compound	system	method	remark	vertical PL energy, conduction band electron captured by the defect at q = +2 [eV]	vertical photoionization energy for hole emission from charge state +2 [eV]
elemental silicon	tellurium–carbon defect pair (Te_Si–C_i), total magnetization (μB): 0 for q = +2, 1 for q = +1	HSE06	such energies were too low in their lab check	0.48	0.66